Simulation summary

crystal  symmetry  theory  N(E) within ~0.4 eV of EF [states/eV per atom]  spin polarization near the Fermi level [%]  max. atomic spin moment ms [μB]
VTi2NbO8  Cmm2  DFT-PBEsol  0.393  73.36  1.424
Co-Ir-Fe compound CoIr4Fe3  I4/mmm  rev-vdW-DF2  1.324  1.11  2.017